formula & space group & case & functional & work function [eV] \\
\hline
(0001)-oriented Cu$_{3}$Sn surface & P6$_{3}$/mmc & film 6.4 angstroms in thickness & r²SCAN & 4.62 \\